Simulation summary

formula; case; method; remark; quadrupole coupling C_Q of ¹⁷O [MHz]; field-gradient asymmetry η
InGaZnO4 in the amorphous state; "O atom (of a hydroxyl; neighbours Ga at 1.87 Å (which has 5 O), In at 2.10 Å (6 O); H at 0.995 Å; 1.0 Å from the defect) at interstitial H (charge +1; as a hydroxyl; nearest metals Ga at 2.3 Å, In at 2.6 Å, Ga at 2.6 Å, Zn at 2.7 Å and Ga at 2.9 Å)"; HSE06 on r2SCAN geometries; "such values missed their lab check; a learned potential made the glass"; 6.13; 0.61